First-principles data

An ultrathin sheet of PbZrBr6 was studied in PBEsol, where its electron affinity equals 4.21 eV.